Simulation summary

crystal  system  theory  remark  result
(101) surface of α-cristobalite SiO2 with a single-silanol density of 4.9 nm⁻²  etch step (*O)3Si(OH) + H3PO4(g) → (*O)2Si(OH)(OPO(OH)2) + *OH (H3PO4 breaking the Si-O back bond), 1.63 nm² slab model  HSE06-D3(BJ)//r2SCAN+rVV10 with a CCSD(T) cluster correction  not checked against measurements  ΔE_ads prior to reaction (< 0 when bound) -1.33 eV; E(product) − E(separated reactants) -0.08 eV
adsorbate-free Si(001)-(2×1)  reaction SiHCl3(g) → SiHCl2* + Cl* (dissociative adsorption; the two halves go to the two atoms of one dimer) at whichever two nearby dimer atoms give the lowest path (bare Si and bare Si), lateral cell area of 2.36 nm²  RPBE//r2SCAN+rVV10  not checked against measurements  adsorption energy of the reactant before it reacts (negative values mean binding) 0.16 eV; energy of the product relative to the separated reactants -1.52 eV
Si0.5Ge0.5(100)-2×1 capped with one F per dimer atom  etch step (*Si)SiF3 + F2(g) → *SiF + SiF4(g) (F2 breaking the last Si-Si back bond; once the site has reacted with 2 F2), initial bond lengths of one Si at the site: Si–F 1.56, 1.59 and 1.60 Å, Si–Si 2.34 Å, 1.22 nm² surface cell  r2SCAN+rVV10  not checked against measurements; one random arrangement of the alloy  ΔE_ads before reaction (negative if bound) -0.19 eV; energy change of reaction, separated reactants to products after desorption -7.65 eV
5-coordinated surface site of GaF3 (01-12)  ligand transfer F* + BCl3 → Cl* + BFCl2, which hands Cl to a top Ga atom (originally bonded to 5 F), A = 2.01 nm² per surface cell  HSE06-D3(BJ)//r2SCAN+rVV10  not checked against measurements  ΔE_ads before reaction (negative if bound) -1.03 eV; reaction energy to the adsorbed products, referenced to the separated reactants, excluding desorption -0.87 eV
(100) germanium with a 2×1 dimer reconstruction and every dimer atom singly H-terminated  etch step (*Ge)2(*GeH)GeH + HCl(g) → (*Ge)2GeHCl + *GeH2 (HCl breaking the Ge-Ge dimer bond), 1.28 nm² slab model  RPBE//r2SCAN+rVV10  not checked against measurements  ΔE_ads prior to reaction (< 0 when bound) 0.07 eV; E(product) − E(separated reactants) -0.10 eV
a-Si3N4 with 4.3 NH2/nm² and 4.3 NH/nm²  etch step (*N)3Si(NH2) + H2O(g) → (*N)2Si(NH2)(OH) + *NH (H2O breaking the Si-N back bond), Si center with Si-N distances of 1.72, 1.75, 1.77 and 1.77 Å before reaction, 1.77 Å bond cleaved, 1.16 nm² simulation cell  r2SCAN+rVV10  not checked against measurements; one patch of a glass that a learned potential made; one site of one small amorphous model; the surface is metastable, as it has a lower form  ΔE_ads prior to reaction (< 0 when bound) -0.72 eV; reaction energy from separated reactants to product at the most favorable site found -0.78 eV